First-principles data

Mg₂CdO₃ in Cc, monoclinic, (010) facet, 10.1 Å film by r2SCAN+D3(BJ)-ATM -> electron affinity 3.5 eV